Simulation summary

At the RPBE//rev-vdW-DF2 level, the decomposition of surface-bound SiHF3 to surface-bound SiF3 and hydrogen adatom on Pt(111) (remark: the path may rise further; it probably has a faster way to split; only an estimate, as no saddle converged; the reactant is unbound in this method, so this means little) shows an activation barrier from the adsorbed reactant of 0.61 eV.